Calculated properties

With r2SCAN+rVV10, we obtain for CoAgSiGe in #26 (remark: doubtful: it includes the strain energy of another functional's geometry) a formation enthalpy of 0.03 eV/atom.
With PBEsol, we obtain for P on the Ge site (site 6 of 7) in ordered Si0.125Ge0.875 in #156 (1-in-63 replacement) a unit-cell parameter a of 3.986 Å, a c lattice constant of 13.01 Å, a mean dopant-site bond length (CN = 4) of 2.398 Å and a lattice volume change on a per-atom basis of -0.014 %.